Task: estimate the r2SCAN result for SrMgPd₂In₄ in Amm2.
Answer: K0 67 GPa

Task: estimate the r2SCAN result for Ag₇MgF₁₂ in R3̄.
Answer: K0 22 GPa

Task: estimate the r2SCAN result for KEuMo₂O₈ in P1̄.
Answer: K0 52 GPa

Task: estimate the r2SCAN result for Sc₃PtSi₃ in Pnma.
Answer: K0 128 GPa